Q: What does r2SCAN+rVV10 give for R-3m KLaTe2(10-14) on F-43m AgI(110)?
A: The ideal work of separation (W$_{sep}$) is 0.46 J m-2, the minimum atom–atom distance between film and substrate is 2.73 Å and the interface dipole potential step ΔV is -1.03 eV.

Task: estimate the r2SCAN+rVV10 result for bilayer Bi2Te3 (remark: this method failed a lab check: work of separation).
Answer: work of adhesion (W$_{ad}$) 0.30 J m-2

Task: estimate the r2SCAN+rVV10 result for a Pt(111)/WC-terminated W$_{2}$C(110) stack (remark: this method failed its lab check).
Answer: separation work 4.65 J m-2, effective work of adhesion min(W$_{sep}$, 2γ_metal) 4.20 J m-2 and contact angle θ 0 deg

Task: estimate the r2SCAN+rVV10 result for a Sb(0001)/Mg-terminated KMgF$_{3}$(001) stack (remark: this method failed a lab check: a work of adhesion's change between two substrates).
Answer: separation work 0.24 J m-2, effective work of adhesion min(W$_{sep}$, 2γ_metal) 0.24 J m-2 and contact angle θ 101 deg

Q: What does r2SCAN+rVV10 give for TiN(100) grown on CdP$_{2}$(100) (remark: this method failed a lab check: work of separation)?
A: The ideal work of separation (W$_{sep}$) is 0.70 J m-2.

Task: estimate the r2SCAN+rVV10 result for ZrN(100) grown on ferroelectric orthorhombic HfO$_{2}$(100) (remark: this method failed a lab check: work of separation).
Answer: ideal work of separation (W$_{sep}$) 1.99 J m-2

Task: estimate the r2SCAN+rVV10 result for P6/mmm TaB2(10-11) on I4/mmm HfH2(101).
Answer: ideal work of separation (W$_{sep}$) 2.89 J m-2, minimum atom–atom distance between film and substrate 1.98 Å and contact potential difference V$_{CPD}$ 0.75 eV

Q: What does r2SCAN+rVV10 give for CuS$_{2}$(100) grown on TiAl(110)?
A: The ideal work of separation (W$_{sep}$) is 3.61 J m-2, the minimum atom–atom distance between film and substrate is 2.24 Å and the contact potential difference V$_{CPD}$ is 1.03 eV.